First-principles data

[r2SCAN + spin-orbit coupling] Co9Cr2Ti in R3m, No. 160: magnetocrystalline anisotropy constant = -0.18 MJ/m³, MAE = -0.014 meV per magnetic atom
[r2SCAN + spin-orbit coupling] Fe2Ni8Pd in C2/m, No. 12: magnetocrystalline anisotropy constant = 0.35 MJ/m³, MAE = 0.027 meV per magnetic atom, magnetic anisotropy field H_K = 0.77 T, magnetic hardness parameter √(K/(μ₀M_s²)) = 0.58, BH_max limit = 261 kJ/m³